Simulation summary

## solid Fe(C11H16O2)(CO)3 (C11H16O2 has SMILES CC(C)(C)C(=O)OC1=CC=CCC1), crystalline molecular solid, P21/c symmetry, primitive-cell Z = 4
rev-vdW-DF2 results
remark: this method missed its lab check on differences between like compounds; this functional's sublimation energies depend on the pseudopotentials
energy of sublimation in the static-lattice approximation: 112.3 kJ/mol
ΔH_sub(298 K) estimated as ΔE_static − 2RT: 107.3 kJ/mol
rigid-molecule static sublimation energy (in-crystal molecular geometry): 117.4 kJ/mol
negative of the intramolecular strain energy in the crystal: -5.1 kJ/mol

## 3C-SiC, beryllium atom occupying a silicon lattice site (BeSi), 3C polytype, charge -1, spin 1/2, about C3v symmetry, nucleus: Si with 4 C at 1.88 to 1.89 Å, 3.47 Å from the atom with the most spin, mean of 3 alike
HSE06 hybrid DFT results
spin-up minus spin-down electron count in the atom's Voronoi cell: -0.001 electrons
local p-channel spin population (PAW-sphere projection): -0.001 electrons

## RhSi (Pnma), free-standing 1.91 nm thick (001) film, 24 atomic layers, both faces Si-terminated and cut 0.93 Å above the next Rh layer
r2SCAN meta-GGA results
remark: not checked against measurements
energy per atom relative to the bulk crystal at 0 K: 0.200 eV atom⁻¹
excess energy per unit nominal surface area at 0 K: 2.24 J/m2

## HfS₂ (P3̄m1), 1T polytype, uniaxial tension along [0001], all other stress components relaxed
r2SCAN+rVV10 results
gap between the layers (at 0% tensile strain): 3.000 Å
gap between the layers (at 1% tensile strain): 3.054 Å
gap between the layers (at 2.5% tensile strain): 3.137 Å
gap between the layers (at 5% tensile strain): 3.279 Å
gap between the layers (at 7.5% tensile strain): 3.424 Å
gap between the layers (at 8.8% tensile strain): 3.496 Å

## monoclinic HfO₂(001) hydroxylated to 7.6 bridged OH groups/nm², F atom (bonded to Si, and to Hf of the surface) of intact adsorbed SiF4, adsorbed at a surface density of 0.95 × 10¹⁴ per cm²
r2SCAN on r2SCAN+rVV10 geometries results
Bader charge on F in the ground state: -0.81 e
final-state Bader charge of F, including the core-hole charge: -0.04 e
adsorbate Bader electron gain in the core-hole state (overstates charge transfer): 0.17

## reaction Ru(cymene)(chd)* → Ru(cymene)* + chd* on Ru(0001) precovered with 5.7 NH per nm², 1.59 nm² cell, chd: 1,3-cyclohexadiene, cymene: p-cymene
rev-vdW-DF2 results
remark: the barrier may be too high, as the path starts above the reactants' lowest state
stretched Ru-C bond length in the TS geometry (bond breaking): 2.21 Å
TS imaginary mode frequency with a frozen slab (absolute value): 173 cm⁻¹
net charge on the adsorbate at the saddle point (Bader partitioning): -0.11 e
ZPE correction to the forward barrier: -0.18 eV

## interstitial H near the interface of nitrided SiO2 on 4H-SiC(11-20), 0.2 Å into the 4H-SiC from interface 1, bonded to 1 N at charge +1, bonded to 1 Si at charge -1
HSE06 hybrid DFT results
remark: one site in one model; one charge is only metastable; this method missed its lab check
(+1/0) charge transition level above the VBM of 4H-SiC: 4.07 eV
EC − ε(+1/0) of 4H-SiC: -0.93 eV
+1/0 trap level above the valence band edge of amorphous SiO₂: 6.60 eV
E_CBM(a-SiO₂) − ε(+1/0): 0.87 eV

## hydrogenated amorphous Si network (H₁₂Si₁₀₈) in which 10% of the atoms are H, reaction Si-H + NH3 → Si-NH2 + H2 of one molecule with one Si-H bond, minimum encountered when sampling such bonds
r2SCAN on r2SCAN+rVV10 geometries results
remark: barely checked against measurements; a learned potential made the glass; some cells of the glass have a lower form; probably about 0.2 eV too low, to judge by coupled cluster on molecules
relative TS energy ΔETS (w.r.t. the gas-phase reactant and guest-free glass): 0.98 eV

## Mo–(CH₃)₃CN bond scission step Mo((CH₃)₃CN)2(N(CH₃)₂)2* → Mo((CH₃)₃CN)(N(CH₃)₂)2* + (CH₃)₃CN* on an Mo(321) surface carrying 7.8 O atoms nm⁻², lateral cell area: 1.67 nm²
optB88-vdW//rev-vdW-DF2 results
remark: the same calculation in rev-vdW-DF2 missed its lab check on clean surfaces' barriers; the layer rearranges into a higher form than its reference, and a lower one may exist; it may split as it lands
transition-state energy relative to the adsorbed reactant: 0.51 eV

## solid Ti(C10H24N2P)2(NMe2)2 (C10H24N2P has SMILES CN(C)P(=[N-])(C(C)(C)C)C(C)(C)C), crystalline molecular solid, P21/c symmetry, primitive-cell Z = 4
r2SCAN+rVV10//rev-vdW-DF2 results
remark: the same calculation in rev-vdW-DF2 missed its lab check on differences between like compounds
energy of sublimation in the static-lattice approximation: 154.3 kJ/mol
ΔH_sub(298 K) estimated as ΔE_static − 2RT: 149.3 kJ/mol

## initially clean ZrN(100) after adsorption of 19.1 S atoms per nm², reaction S(g) → S(surface), A = 0.84 nm² per surface cell
RPBE//r2SCAN+rVV10 results
remark: not checked against measurements; a rebuilt layer, which a real surface needn't reach; the slab may be too thin
avg. reaction energy, zero to current coverage: -3.27 eV

## bare Ir(111) substrate, ordered monolayer of the amine C12H27N (R-NH2 → RNH2*, R = dodecyl)
rev-vdW-DF2 results
remark: not checked against measurements; a thicker slab probably binds a little more strongly; a small difference, which magnifies errors
incremental reaction energy per added molecule (3.93 → 4.49 nm⁻², negative if exothermic): -1.0 eV
incremental reaction energy per added molecule (4.49 → 5.24 nm⁻², negative if exothermic): -1.2 eV